Q: What does HSE12s give for ordered Ta$_{0.5}$Nb$_{0.5}$Co$_2$ [P$\bar{6}$m2]?
A: The calculated band gap is 0.0 eV.

In experiments on SrSnO3 (orthorhombic perovskite, Pnma), the band gap is 4.27 eV (indirect).
Task: estimate the LC-ωPBE result for strontium tin oxide [Imma].
Answer: calculated band gap 9.0 eV

Q: What does HSE06+D3(BJ) give for C$_{22}$H$_2$F$_{10}$O$_2$Se$_3$ [P$\bar{1}$] (remark: doubtful: the cell isn't fully relaxed)?
A: The calculated band gap is 2.5 eV.

Task: estimate the r²SCAN result for magnesium chromium tantalum oxide (MgCr$_2$TaO$_6$) [R3] (remark: doubtful: the run may have ended in a false, metastable or unconverged electronic or spin state).
Answer: calculated band gap 0.2 eV

Q: What does HSE06 give for the Mg-Ir-Sn compound MgIrSn$_2$ [Cmcm]?
A: The calculated band gap is 0.0 eV.

Q: What does HSE06 give for the Pd-Cu-Sn compound Pd$_2$CuSn [Fm$\bar{3}$m]?
A: The calculated band gap is 0.0 eV.

Q: What does HSE06 give for ordered MgTe$_{0.2}$Se$_{0.8}$ [Immm] (-1% (100) biaxial strain)?
A: The calculated band gap is 1.7 eV.

Task: estimate the PBE0 result for GeTeF$_6$ [R$\bar{3}$].
Answer: calculated band gap 2.9 eV

Task: estimate the r2SCAN+rVV10 result for HfSTe [P$\bar{6}$m2] (with the lattice vectors of ReSTe).
Answer: calculated band gap 0.0 eV

Task: estimate the MS-PBEl result for the Ba-Ir-Cu-Al compound Ba$_2$IrCuAl$_4$ [Amm2] (+2.4% (100) biaxial strain).
Answer: calculated band gap 0.0 eV

Task: estimate the HSE06 result for Na$_2$HgSnS$_2$Te$_2$ [Fmm2].
Answer: calculated band gap 0.7 eV

Task: estimate the HSE06 result for the Ti-W-Al compound Ti$_2$WAl$_2$ [C2/m] (under biaxial strain of +2.4% in the (001) plane, other dimensions fixed).
Answer: calculated band gap 0.0 eV

Q: What does HSE06 give for tantalum tungsten molybdenum nitride (TaW$_4$MoN$_6$) [P$\bar{6}$m2]?
A: The calculated band gap is 0.0 eV.

Measurements on Nb2O5 (phase not stated) find a band gap of 3.4 eV (n-type).
Q: What does rev-vdW-DF2 give for diniobium pentoxide [P$\bar{1}$]?
A: The calculated band gap is 2.8 eV.

Q: What does HSE06 give for titanium cobalt platinum silicide (Ti$_2$CoPtSi$_2$) [R3m]?
A: The calculated band gap is 0.0 eV.

Task: estimate the HSE06 result for barium lutetium silver sulfide (BaLuAgS$_3$) [Cmcm] (+0.5% (001) biaxial strain).
Answer: calculated band gap 2.6 eV

Q: What does r²SCAN give for magnesium indium tin antimonide (MgInSnSb) [P4mm] (with the lattice vectors of MgInSnBi)?
A: The calculated band gap is 0.0 eV.

Q: What does MS-PBEl give for Rb2IrCl2Br4 [I4/mmm]?
A: The calculated band gap is 0.0 eV.

Task: estimate the MGGAC result for magnesium cobalt copper boride (MgCoCu$_2$B) [P4/mmm].
Answer: calculated band gap 0.0 eV

Task: estimate the evGW0@r2SCAN result for MgSO [Imm2].
Answer: calculated band gap 2.8 eV

Q: What does TM give for La8In6AlTl [Fmm2]?
A: The calculated band gap is 0.0 eV.

Task: estimate the PBEsol result for dichromium carbide [Fddd] (-4.5% (001) biaxial strain).
Answer: calculated band gap 0.0 eV

Task: estimate the PBEsol+D3 result for Cu$_2$GaAsSe$_4$ [I$\bar{4}$].
Answer: calculated band gap 0.6 eV

Q: What does HISS give for zirconium rhodium arsenide (ZrRhAs) [P4/nmm]?
A: The calculated band gap is 0.0 eV.

Task: estimate the HSEsol result for Sc2TaCo [Imm2] (-1% biaxial strain in the (010) plane).
Answer: calculated band gap 0.0 eV

Q: What does LDA give for Ruddlesden-Popper Ba2ZrO4 [I4/mmm]?
A: The calculated band gap is 3.0 eV.

Measurements on As2O3 (phase not stated) find a band gap of 4.0 eV.
Q: What does HSE06+D3(BJ) give for arsenious oxide [P2$_1$/m]?
A: The calculated band gap is 4.9 eV.

Q: What does PBEsol give for HfZr3Ni2Ge2Si2 [Cm] (at 10 GPa)?
A: The calculated band gap is 0.0 eV.

Q: What does MGGAC give for LaYSi$_2$O$_7$ [C2/m] (C2-ordered, unlike-pair fraction 67%)?
A: The calculated band gap is 5.6 eV.

Q: What does r2SCAN+SOC give for Mg$_4$Sb$_2$S [I4/mmm]?
A: The calculated band gap is 0.4 eV.

Task: estimate the r2SCAN+SOC result for Sr$_2$CdPBi [P2$_1$/m] (with the lattice vectors of Sr$_2$ZnPBi).
Answer: calculated band gap 0.3 eV

Task: estimate the HSE06 result for platinum telluride (PtTe$_5$) [Cmmm].
Answer: calculated band gap 0.0 eV